LDA run on Ge3Si [P2_1/m, No. 11], biaxial ε_∥ = -1%, (001) plane finished: volume per atom = 20.9 Å³/atom
GW (G0W0@r2SCAN) run on sulphur [P2_1/c, No. 14], 6 GPa finished: theoretical bandgap energy = 2.83 eV; vs experiment: S (Fddd) at ambient pressure: band gap 2.5 eV